Simulation summary

F diffusion into the Al-terminated θ-CuAl2(001) surface, 1.4 F atoms/nm², from the lowest-energy site within 2.15 Å below the surface to the lowest-energy site at a depth of 2.15–5 Å / rev-vdW-DF2 (remark: not checked against measurements) / Ea (overall, without ZPE) 0.53 eV / change in the energy barrier on including zero-point energy -0.02 eV / pre-exponential factor at 300 °C 5.5e+12 s⁻¹
OH/Si(111) (1 ML, atop), surface Si atom (bonded to 3 Si, and to C of the adsorbate; 1.6 Å below the adsorbate-free surface's top heavy atom) beside reacted InMe3 (split into C2H7InO (with OH from the slab, with no bond to the surface) and CH3 (on Si)), surface coverage 0.87 nm⁻² / PBEsol ΔSCF on r²SCAN+rVV10 geometries (remark: its lab check passed, but had no case like this; an idealized termination; other products may be lower) / Si 2p3/2 core-level binding energy (CLBE, from the surface's pre-adsorption vacuum level, aligned to one measured peak) 103.87 eV / silicon 2p3/2 core-electron binding energy shift (ΔCEBE) from the same level in the substrate 0.12 eV